Calculated properties

1. Nb4Mo2ZnSn [Pmmm]: r2SCAN volume 17 Å³/atom
2. sodium palladium selenide (Na₂PdSe₂) [Cmc2₁], gap: own, wavelength: 589, thickness: 500: r²SCAN with independent particles and r²SCAN's gap, at long wavelengths index of refraction n(λ → ∞) at the independent-particle level 2.87, static birefringence Δn (IPA) 0.855
3. RhBO₃ [C2/c]: r2SCAN density 5.93 g/cm3, formation energy ΔE_cp relative to the most competing phases 179 meV per atom, cohesive energy E_c 5.61 eV per atom
4. SnGeO₃ [R3̄]: r²SCAN, averaged at 300 K direction-averaged hole mass 0.59 mₑ
5. YBiSb2O8 [C2]: r2SCAN (remark: without LO-TO splitting) top zone-centre optical mode 709 cm-1
6. thorium ruthenium silicide (ThRuSi₃) [I4mm]: r2SCAN direction-averaged CLTE at 300 K (full QHA with r2SCAN) 8.4 ppm/°C, magnitude of negative relative to positive mode contributions to the thermal expansion coefficient at 300 K (r2SCAN) 0.0 %
7. CmCl₃ [P6₃/m]: r2SCAN volume 25 Å³/atom
8. sodium hexafluoroarsenate [Pn3̄]: r2SCAN electronic contribution to the dielectric constant 1.82
9. Cs2Te3 [Immm]: r²SCAN+rVV10 E_f -0.9 eV per atom
10. BaCu6As2 [P4/mmm]: r²SCAN, for the best-conducting or the mean polarisation (remark: above a zero of ε1 at 1.56 eV that is too damped to count) lowest plasmon energy for the most conductive or the average polarisation 12.76 eV
11. CsBaSb [P63/mmc]: r2SCAN averaged effective mass of the heavier carrier type (electron or hole) 0.33 mₑ
12. SrHgSbH [P3m1]: r2SCAN net magnetic moment μ 0.0 Bohr magnetons per atom